| crystal | functional | d-band centre position E_d [eV] | energy of the most favorable exchange with the second layer [eV] | OH adsorption energy minus the scaling prediction [eV] | oxygen reduction overpotential [V] | hydrogen evolution overpotential [V] |
|---|---|---|---|---|---|---|
| platinum (111) facet subjected to a strain of −1% | VASP (RPBE) | -2.02 | 0.00 | 0.29 | 0.595 | 0.18 |